According to DFT-PBEsol, a (110) slab of tetragonal NiZn (t_film = 3.8 Å) has a mean distance to the nearest neighbour of 2.419 Å, a distance between the film's outermost nuclei of 2.230 Å and a shortest distance between two atoms of 2.387 Å.
According to revPBE, InGaAlAs3 [P3m1] (remark: doubtful) has a shear modulus (Hill average) of 30.61 GPa, a Young's modulus (Hill average) of 77.12 GPa, an elastic constant C11 of 98.04 GPa, an elastic constant C12 of 36.89 GPa, an elastic constant C13 of 25.33 GPa and an elastic constant C33 of 110.2 GPa.
According to Stillinger-Weber (force field), Cd4Hg4Te7Se [P3m1] has an elastic constant C44 of 16.17 GPa, a highest zone-centre vibration of the computed cell of 222.6 cm⁻¹ and an energy of mixing from CdHgTe2 and CdHgSe2 in the P3m1 structure of -0.248 meV/atom.
According to DFT-PBEsol, As_i^0 in In6GaP2As5 [Cm] (supercell of 42 atoms) has a largest shift of a host atom of 0.900 Å.
According to DFT-PBEsol, BaCuP [P63/mmc] has a density of states within about 0.4 eV of the Fermi level of 0.215 states/eV per atom.
According to DFT-PBE, a (100) slab of CoNiSi4 [C2/m] (t_film = 12.3 Å) has a work function of 4.88 eV.
At the DFT-PBE level, a (010) slab of PdNiGe2 [P21/m] (t_film = 3.5 Å) shows a density of states within about 0.2 eV of the Fermi level of 0.623 states/eV per atom.
At the DFT-PBEsol level, HfMoN2 [P-6m2] (remark: without LO-TO splitting) shows a highest zone-center phonon frequency of 552 cm⁻¹.
At the DFT-PBEsol level, the (001) surface of WMo2 [I4/mmm] (4.7 Å film) shows a work function of 4.16 eV.
According to optB88-vdW, a two-dimensional (2D) nanosheet of ordered InSe0.5S0.5 [R3m] (2-layer-thick film) (remark: doubtful) has an ionization potential of 6.38 eV.
At the DFT-PBEsol level, a (0001) slab of hexagonal gadolinium sesquioxide [P-3m1] (t_film = 11.7 Å) shows a largest spin moment on one atom of 6.777 μB.
At the DFT (LDA) level, Ge_As (site 2 of 4) in ordered GaAs0.8Sb0.2 [Cm] (substituted fraction x = 1/12) (remark: doubtful) shows a substitution energy of 0.80 eV.